Compound & Space group & Method & Result \\
\hline
KAu(SeO4)2 & C2/m & HSE & calculated smallest valence-to-conduction band separation at the same k-point 3.18 eV; calculated fundamental gap including spin–orbit effects 3.26 eV; calculated min. direct gap (incl. SOC) 3.26 eV \\
Mo2N & I41/amd & r²SCAN & plasma energy ħω_p 5.24 eV; root-mean-square Fermi velocity 4.38 ×10⁵ m/s; ρλ 8.29 ×10⁻¹⁶ Ω m²; ħω_p,min 5.03 eV; maximum plasma energy ħω_p 5.34 eV; product of bulk resistivity and mean free path (ρ0λ) along the optimal axis 7.99 ×10⁻¹⁶ Ω m² \\